At the HSE06 level, a La dopant on a Hf site paired with interstitial H (La_Hf–H_i) in monoclinic HfO2 (P21/c) (charge +1, spin 1/2, about C1 symmetry, nucleus: O with 1 O at 2.09 Å and 4 Hf at 2.20 to 2.47 Å, 2.09 Å from the atom with the most spin) shows a smallest-magnitude principal value of the ¹⁷O hyperfine tensor of -1.16 MHz, an intermediate-magnitude principal value of the ¹⁷O hyperfine tensor of -2.14 MHz, a principal component of A(¹⁷O) with the largest absolute value of -224 MHz and a core contribution to the ¹⁷O Fermi contact term of 63.4 MHz. According to HSE06, a P dopant on a Si site (P_Si) in α-quartz SiO2 (P3221) (charge 0, spin 1/2, about C2 symmetry, nucleus: O with 2 Si at 1.61 to 1.62 Å, 4.09 Å from the atom with the most spin, mean of 2 alike) (remark: this charge is never the stable one) has a smallest-magnitude principal value of the ¹⁷O hyperfine tensor of -3.10 MHz, an intermediate-magnitude principal value of the ¹⁷O hyperfine tensor of -3.20 MHz, a principal component of A(¹⁷O) with the largest absolute value of -8.54 MHz and a core contribution to the ¹⁷O Fermi contact term of 1.28 MHz. According to HSE06, a Fe dopant on an In site (Fe_In) in c-In2O3 (charge +2, spin 3/2, on the In site with 6 O at a mean 2.18 Å, about S6 symmetry, nucleus: O with 4 In at 2.11 to 2.25 Å, 4.02 Å from the atom with the most spin, mean of 6 alike) has a smallest-magnitude principal value of the ¹⁷O hyperfine tensor of 0.24 MHz, an intermediate-magnitude principal value of the ¹⁷O hyperfine tensor of -0.39 MHz, a principal component of A(¹⁷O) with the largest absolute value of -1.19 MHz and a core contribution to the ¹⁷O Fermi contact term of -0.07 MHz. At the HSE06 level, a vacancy of Zn next to interstitial H in InGaZnO4 (P2/m) (Ga and Zn ordered in rows, charge 0, spin 1/2, about C1 symmetry, nucleus: O with 1 Ga at 1.89 Å and 1 Zn at 2.00 Å, with the most spin) (remark: this charge is never the stable one) shows a smallest-magnitude principal value of the ¹⁷O hyperfine tensor of 81.1 MHz, an intermediate-magnitude principal value of the ¹⁷O hyperfine tensor of 82.5 MHz, a principal component of A(¹⁷O) with the largest absolute value of -305 MHz and a core contribution to the ¹⁷O Fermi contact term of 110 MHz.